Simulation summary

PBEsol gives Pca2₁ HfO2 with 6.25% Ce on the cation sites ((111) thin film, in-plane biaxial strain 0%, one Hf30Ce2O64 quasirandom supercell, homogeneous ferroelectric switching with the path passing through the tetragonal polymorph) (remark: not checked against measurements) a switching barrier of 66.5 meV per formula unit, an energy of the reversed state relative to the start, with the dopants left in place of 2.8 meV per formula unit and a spontaneous polarization (half the charge switched along c) of 51.8 μC/cm².
HSE06 on r2SCAN+rVV10 geometries gives polar orthorhombic (Pca21) Hf0.5Zr0.5O2 with Ti on 6.25% of the cation sites ((111) film at -3% biaxial strain, one quasi-random Hf15Zr15Ti2O64 cell, lowest unconstrained path found for polarization reversal in 32 formula units) (remark: not checked against measurements; the path passes a structure below both polar states) a switching barrier of 19.5 meV per formula unit.
HSE06 on r2SCAN+rVV10 geometries predicts that wurtzite AlN with Lu on 50% of the cation sites (stress-free, one quasi-random Al24Lu24N48 cell, uniform polarization reversal through the layered hexagonal structure) (remark: not checked against measurements) has a switching barrier of 116.7 meV per formula unit.
r2SCAN predicts that polar orthorhombic Hf0.5Zr0.5O2 (space group 29) with cation-site Sc at 6.25% and compensating O vacancies on 1.56% of the O sublattice ((111) film, biaxial strain ε = 0%, one Hf15Zr15Sc2O63 quasirandom cell, lowest-lying unconstrained +P to −P path found, 32 f.u.) (remark: not checked against measurements; its saddle is one of uniform reversal) has a switching barrier of 45.8 meV per formula unit.
PBEsol gives Pca2₁ HfO2 with Sc on 12.5% and Nb on 12.5% of the cation sites (zero stress, one Hf24Sc4Nb4O64 SQS supercell, best unconstrained minimum-energy path found for switching 32 f.u.) (remark: not checked against measurements) a switching barrier of 51.2 meV per formula unit.
PBEsol predicts that polar orthorhombic ZrO2 (space group 29) with cation-site Zn at 6.25% and compensating O vacancies on 3.12% of the O sublattice (zero stress, one Zr30Zn2O62 SQS supercell, best unconstrained minimum-energy path found for switching 32 f.u.) (remark: not checked against measurements) has a switching barrier of 8.1 meV per formula unit.
r2SCAN+rVV10 gives polar orthorhombic (Pca21) Hf0.5Zr0.5O2 with Fe on 18.8% of the cation sites and compensating vacancies on 4.69% of the O sites (stress-free, one quasi-random Hf13Zr13Fe6O61 cell, uniform polarization reversal through the tetragonal structure) (remark: not checked against measurements; an electronic state is unsure; the tetragonal structure is no minimum here, so the path may pass by others) a switching barrier of 39.2 meV per formula unit, an energy of the reversed state relative to the start, with the dopants left in place of 15.6 meV per formula unit and a spontaneous polarization (half the charge switched along c) of 43.5 μC/cm².
HSE06 on r2SCAN+rVV10 geometries predicts that polar orthorhombic Hf0.5Zr0.5O2 (space group 29) with cation-site Ga at 18.8% and compensating O vacancies on 4.69% of the O sublattice (zero external stress, single Hf13Zr13Ga6O61 SQS cell, concerted ferroelectric switching by O migration across the cation layers via Pbcm) (remark: not checked against measurements) has a switching barrier of 186.2 meV per formula unit.
LDA predicts that wurtzite AlN with Sc on 41.7% of the cation sites ((0001) film at -1% biaxial strain, one quasi-random Al28Sc20N48 cell, lowest unconstrained path found for polarization reversal in 48 formula units) (remark: not checked against measurements) has a switching barrier of 58.8 meV per formula unit.
r2SCAN+rVV10 gives polar orthorhombic ZrO2 (space group 29) with cation-site Al at 6.25% and compensating O vacancies on 1.56% of the O sublattice (+1% biaxially strained (001) film, disorder represented by a single Zr30Al2O63 SQS, concerted polarization flip, polar and spacer layers exchanging roles) (remark: not checked against measurements) a switching barrier of 17.9 meV per formula unit, an energy of the reversed state relative to the start, with the dopants left in place of 15.9 meV per formula unit and a spontaneous polarization (half the charge switched along c) of 36.1 μC/cm².
PBEsol gives Ca/Si co-substituted wurtzite GaN with cation-site fractions of 25% Ca and 25% Si (stress-free, single Ga24Ca12Si12N48 special quasirandom structure, collective polarization reversal through the hexagonal-BN-like intermediate) (remark: not checked against measurements) a switching barrier of 328.4 meV per formula unit, an energy of the reversed state relative to the start, with the dopants left in place of 3.2 meV per formula unit and a spontaneous polarization (half the charge switched along c) of 121.0 μC/cm².
r2SCAN predicts that wurtzite GaN:Be (12.5% of cation sites) with compensating N vacancies (4.17% of N sites) (stress-free, single Ga42Be6N46 special quasirandom structure, collective polarization reversal through the hexagonal-BN-like intermediate) (remark: not checked against measurements) has a switching barrier of 452.8 meV per formula unit, an energy of the reversed state relative to the start, with the dopants left in place of 28.2 meV per formula unit and a spontaneous polarization (half the charge switched along c) of 128.5 μC/cm².